DFT results

LDA gives AlGaSbP (P3m1, #156) (remark: doubtful: it includes the strain energy of another functional's geometry) a ΔH_mix relative to GaAlP2 (P3m1) and GaAlSb2 (P3m1) of 112.7 meV atom⁻¹.